Calculated properties

Sn16O31 (space group Fmm2), gap: G0W0, wavelength: 589, thickness: 500 | r2SCAN with independent particles and G0W0's gap, at long wavelengths | static refractive index in the independent-particle approximation 2.09 | long-wavelength birefringence in the independent-particle approximation 0.151
rhombohedral Ca2InO4H3 (space group R3m, #160), gap: HSE06, wavelength: 589, thickness: 500 | r2SCAN with independent particles and HSE06's gap, at long wavelengths | static refractive index in the independent-particle approximation 2.17 | long-wavelength birefringence in the independent-particle approximation 0.469
Mo16S31 (space group R3m), gap: HSE06, wavelength: 589, thickness: 500 | r2SCAN+rVV10 with independent particles and HSE06's gap, at long wavelengths | static refractive index in the independent-particle approximation 3.50 | long-wavelength birefringence in the independent-particle approximation 0.851
Sr2ZrTi(BO3)4 (space group P-1), gap: own, wavelength: 589, thickness: 500 | r2SCAN with independent particles and r2SCAN's gap, at long wavelengths | static refractive index in the independent-particle approximation 1.90 | long-wavelength birefringence in the independent-particle approximation 0.108
monoclinic Sn23O44 (space group P2/m, #10), gap: G0W0, wavelength: 589, thickness: 500 | r2SCAN with independent particles and G0W0's gap, at long wavelengths | static refractive index in the independent-particle approximation 1.91 | long-wavelength birefringence in the independent-particle approximation 0.122
AlSbO4 (space group Cmmm), gap: G0W0, wavelength: 589, thickness: 500 | r2SCAN with independent particles and G0W0's gap, at long wavelengths | static refractive index in the independent-particle approximation 1.82 | long-wavelength birefringence in the independent-particle approximation 0.071
TiWMoO8 (space group P21), gap: HSE06, wavelength: 589, thickness: 500 | r2SCAN+rVV10 with independent particles and HSE06's gap, at long wavelengths | static refractive index in the independent-particle approximation 2.43 | long-wavelength birefringence in the independent-particle approximation 0.182
rhombohedral RbTe2O6 (space group R-3m, #166), gap: HSE06, wavelength: 589, thickness: 500 | r2SCAN with independent particles and HSE06's gap, at long wavelengths | static refractive index in the independent-particle approximation 2.23 | long-wavelength birefringence in the independent-particle approximation 0.261
triclinic Na2N2O3 (space group P-1, #2), gap: HSE06, wavelength: 589, thickness: 500 | r2SCAN+rVV10 with independent particles and HSE06's gap, at long wavelengths | static refractive index in the independent-particle approximation 1.68 | long-wavelength birefringence in the independent-particle approximation 0.523
monoclinic TaZrLaSrO4N2 (space group P21, #4), gap: HSE06, wavelength: 775, thickness: 500 | r2SCAN with independent particles and HSE06's gap, at long wavelengths | static refractive index in the independent-particle approximation 2.35 | long-wavelength birefringence in the independent-particle approximation 0.054
monoclinic SnTi2O6 (space group C2/c, #15), gap: HSE06, wavelength: 2000, thickness: 500 | r2SCAN with independent particles and HSE06's gap, at long wavelengths | static refractive index in the independent-particle approximation 2.21 | long-wavelength birefringence in the independent-particle approximation 0.071
monoclinic Sb4B2O9 (space group P21, #4), gap: HSE06, wavelength: 589, thickness: 500 | r2SCAN with independent particles and HSE06's gap, at long wavelengths | static refractive index in the independent-particle approximation 1.67 | long-wavelength birefringence in the independent-particle approximation 0.153